{"formula": "Al₂InSb₃ (331̄) surface", "sg": "Cc, #9", "xc": "DFT-r2SCAN", "surface energy [J/m2]": 0.58}
{"formula": "Sc₃Se₂S₂ (101) surface", "sg": "C2/m, #12", "xc": "DFT-PBEsol", "work function [eV]": 3.90}
{"formula": "Zn₅Rb₂As₄", "sg": "Cmcm, #63", "xc": "r2SCAN+rVV10", "elongation of the equilibrium shape": 1.025, "flatness of the equilibrium shape": 1.11, "mean surface energy of the equilibrium shape [J/m²]": 0.59, "formation energy of a 5 nm particle [eV per atom]": -0.340, "sphericity of the equilibrium shape": 0.95}
{"formula": "GaZr₃N (130) surface", "sg": "Cmcm, #63", "xc": "RPBE", "adsorption energy of H by RPBE [eV]": -1.12}